With r2SCAN+rVV10, we obtain for Sn3As2S6 in P-3 a tin 5s occupation number per atom of 1.9, a centroid of the occupied Sn 5s PDOS (E_VBM = 0) of -6.45 eV, a tin 5p occupation number per atom of 1.6, an arsenic 4s occupation number per atom of 1.7, a centroid of the occupied As 4s PDOS (E_VBM = 0) of -12.17 eV and an arsenic 4p occupation number per atom of 2.8.